First-principles data

Within PET-OMAD-S (machine-learned potential), a neutral Ru antisite on the Si site in FeSi-type RuSi in P2_13, no. 198 (32-atom cell, Si-rich) is found to have a ΔE_f of 4.47 eV.